InGaZnO$_{4}$ (amorphous, low density, 5.24 g/cm³), O atom (bonded to 2 Ga and 1 Zn at 1.81 to 1.92 Å), quenched structure 5, no defects by LAK on r2SCAN geometries (remark: such values missed their lab check; a learned potential made the glass) => ¹⁷O quadrupolar coupling constant C_Q 5.23 MHz